Calculated properties

When ordered AlP₀.₅As₀.₅ [I4̄2d, No. 122] is calculated with PBEsol+D3(BJ) (remark: doubtful), the average electron effective mass is 0.31 m_e. We ran optB86b-vdW on Na3Ba3AsSb2 [P-62m] and found that its average electron effective mass is 0.18 m_e. When NbVO5 [P-1] is calculated with GGA-PBEsol (remark: doubtful), the average electron effective mass is 1.52 m_e. We ran rVV10 on a 2D slab of γ-PdCl₂ (4 layers) and found that its average electron effective mass is 0.69 m_e. We ran PBEsol+D3(BJ) on a 2D slab of ε-InSe (3 layers) and found that its average electron effective mass is 0.14 m_e. When Ra₂ZnBi₂ [Ibam, No. 72] is calculated with GGA-PBEsol (remark: doubtful: the gap is so narrow that the bands may be inverted), the average electron effective mass is 0.03 m_e. When AlCl3 [R-3] is calculated with HSE06+D3, the average electron effective mass is 1.27 m_e. When Pd₃V₂S₈ [P3̄m1, No. 164] is calculated with r2SCAN+D3(BJ)-ATM, the average electron effective mass is 0.85 m_e. When PbAt₂ [P6₃mc, No. 186] is calculated with mBEEF, the average electron effective mass is 0.24 m_e. When MgC2 [C2/m] is calculated with BEEF-vdW, the average electron effective mass is 0.49 m_e. We ran optB88-vdW on a sheet of SbAt3 [R-3] (3 layers) and found that its average electron effective mass is 0.26 m_e. We ran HSEsol on ordered In₀.₆Al₀.₄P [Cm, No. 8] and found that its average electron effective mass is 0.33 m_e. When ordered K₀.₅Rb₀.₅SeO₄F [P1, No. 1] is calculated with r²SCAN (remark: doubtful), the average electron effective mass is 2.68 m_e. When SrHN [I4mm, No. 107] is calculated with HISS, the average electron effective mass is 0.34 m_e. When ordered Cs₀.₅Rb₀.₅YSe₂ [P6̄m2, No. 187] is calculated with r²SCAN, the average electron effective mass is 0.53 m_e. We ran r2SCAN+D3(BJ)-ATM on Sn₂GeS₂Se₄ [C2/m, No. 12] (remark: doubtful) and found that its average electron effective mass is 0.27 m_e.